First-principles data

SrLaAgSSe2 in Cmcm | DFT-PBEsol | direction-averaged hole mass m_h (harmonic mean): 0.519 m_e | shear modulus (VRH average): 24.24 GPa | VRH-averaged elastic modulus E: 62.70 GPa | VRH Poisson's ratio: 0.293 | aggregate compressional wave velocity V_P: 3.797 km/s
BaGa2O4 in Ama2 | DFT-HSE06 | direction-averaged hole mass m_h (harmonic mean): 1.391 m_e | shear modulus (VRH average): 32.43 GPa | VRH-averaged elastic modulus E: 85.73 GPa | maximum zone-centre vibrational frequency of the computational cell: 805.5 cm-1 | VRH Poisson's ratio: 0.322 | aggregate compressional wave velocity V_P: 4.924 km/s
Al2SeSI2 in P-1 | rVV10 (remark: doubtful: it relaxed to a cell whose proportions differ from the given one's by over 8%) | direction-averaged hole mass m_h (harmonic mean): 0.803 m_e | shear modulus (VRH average): 8.08 GPa | VRH-averaged elastic modulus E: 21.00 GPa | VRH Poisson's ratio: 0.299
YScLu4Ta2O14 in C2/m | DFT-PBEsol | direction-averaged hole mass m_h (harmonic mean): 1.692 m_e | shear modulus (VRH average): 93.54 GPa | VRH-averaged elastic modulus E: 238.6 GPa | maximum zone-centre vibrational frequency of the computational cell: 893.6 cm-1 | VRH Poisson's ratio: 0.275 | aggregate compressional wave velocity V_P: 5.903 km/s